[r2SCAN-D4//ωB97X-D3(BJ)] gas-phase dissociative electron attachment e⁻ + TaMeCl3 → TaMeCl2⁻ + Cl (remark: not checked against measurements; a ground state's spin is unsure): thermochemical threshold energy at 0 K = 3.72 eV
[rev-vdW-DF2//r2SCAN+rVV10] O-precovered Ru(0001) (θ_O = 0.25 ML, hcp hollows, 2×2) with F adsorbed at 11.9 atoms/nm², removal of one surface atom as RuOF4(g), surface area of 1.01 nm² per cell (remark: not checked against measurements; a rebuilt layer, which a real surface needn't reach; an upper bound): removal energy (at the easiest site found, with any ligands taken from the surface) = 2.42 eV